[PET-OMat-S (machine-learned potential)] MoRu₂Ni₂Al₄ [P3m1] (remark: without LO-TO splitting): top zone-centre optical mode = 358 cm^-1